First-principles data

CaCd2P2 [P-3m1]; ensemble Monte Carlo (on r2SCAN's valleys corrected by HSE06); drift velocity of electrons at 100 kV/cm and 600 K: 0.80 10⁷ cm/s
Ba4SrO5 [R-3m], bands: hse06, direction: fastest, kelvin: 600, field: 100, length: 50; ensemble Monte Carlo (on r2SCAN's valleys corrected by HSE06); drift velocity of electrons at 100 kV/cm and 600 K: 0.13 10⁷ cm/s; mean energy of electrons at 100 kV/cm and 600 K: 0.080 eV; mean velocity of electrons over their first 50 nm at 100 kV/cm and 600 K: 0.13 10⁷ cm/s; electron mobility along the field by Monte Carlo at 600 K: 13 cm²/(V s)